Computed values

| Formula | Space group | System | Functional | Remark | γ_surf [J m-2] | measured |
|---|---|---|---|---|---|---|
| V2Mo2C3 | C2/m | (201) surface | DFT-r2SCAN | - | 2.3 | - |
| chalcopyrite As2SnZn(213) slab | I-42d, tetragonal | - | DFT-r2SCAN | may be polar | 0.8 | - |
| Fe2Pt | I41/amd | (001) surface | DFT-r2SCAN | - | 2.0 | - |
| Ga2Hf6Ru(11-20) slab | P-62m, hexagonal | - | DFT-r2SCAN | - | 1.9 | - |
| Fe4CoAl | P4/mmm | (001) surface | DFT-r2SCAN | - | 2.0 | - |
| ordered AgInSe0.5S1.5(20-1) slab | C2, monoclinic | - | r²SCAN+rVV10 | - | 0.5 | - |
| Ca5P8(131) slab | C2/m, monoclinic | - | DFT-r2SCAN | - | 0.6 | - |
| spinel ZnGa2O4 | Fd-3m | (100) surface | DFT-r2SCAN | may be polar | 1.9 | - |
| CF4(10-1) slab | C2/c, monoclinic | - | r²SCAN+rVV10 | - | 0.1 | - |
| Br4P2(11-1) slab | P-1, triclinic | - | r²SCAN+D4 | - | 0.1 | - |
| BeNa2Se2(130) slab | Ibam, orthorhombic | - | DFT-r2SCAN | - | 0.4 | - |
| O2Si(110) slab | Cm, monoclinic | - | DFT-r2SCAN | may be polar | 1.1 | O2Si (amorphous): mean surface energy = 0.26 J/m² (296 K, total surface energy, anhydrous, heat of solution) |
| Ge5Ir3Sm2(101) slab | Ibam, orthorhombic | - | DFT-r2SCAN | - | 1.2 | - |
| Co4Fe3Ga(100) slab | P4/mmm, tetragonal | - | DFT-r2SCAN | - | 2.5 | - |
| Mn3SiTi2(20-21) slab | P63/mmc, hexagonal | - | DFT-r2SCAN | - | 2.3 | - |
| BaGa2GeS6(110) slab | P1, triclinic | - | DFT-r2SCAN | - | 0.5 | - |
| NaScSi2O6 | C2/c | (22-1) surface | DFT-r2SCAN | - | 1.2 | - |
| FePt5(131) slab | Cmmm, orthorhombic | - | r²SCAN+rVV10 | - | 2.1 | - |
| MnS4Zn3(110) slab | I-42m, tetragonal | - | DFT-r2SCAN | - | 0.6 | - |
| Hf2Mn3Ge | P63/mmc | (21-30) surface | DFT-r2SCAN | - | 1.9 | - |
| Cs3Co2F9 | C2/c | (111) surface | DFT-r2SCAN | - | 0.2 | - |
| AlW2(001) slab | I4/mmm, tetragonal | - | DFT-r2SCAN | - | 2.4 | - |
| Bi2O2S(010) slab | Pnnm, orthorhombic | - | r²SCAN+rVV10 | may be polar | 1.6 | - |
| F6GaLiTl2(111) slab | Fm-3m, cubic | - | DFT-r2SCAN | - | 0.2 | - |
| O7P4Se(011) slab | P-1, triclinic | - | r²SCAN+rVV10 | - | 0.2 | - |
| Nb4BeC2 | Cmcm | (131) surface | DFT-r2SCAN | - | 2.8 | - |
| Cl3RbSr(310) slab | Pm-3m, cubic | - | r²SCAN+rVV10 | perhaps lowered by a distortion | 0.3 | - |
| CoLaSb2(101) slab | P4/nmm, tetragonal | - | DFT-r2SCAN | - | 0.8 | - |
| Al2C2NbTi3(10-11) slab | P3m1, trigonal | - | DFT-r2SCAN | - | 2.3 | - |
| MnGa2S4 | I-4 | (110) surface | DFT-r2SCAN | may be polar | 0.7 | - |
| CoV8(10-10) slab | R-3, rhombohedral | - | DFT-r2SCAN | - | 2.6 | - |
| C4N4S3(111) slab | Pbcn, orthorhombic | - | r²SCAN+rVV10 | - | 0.2 | - |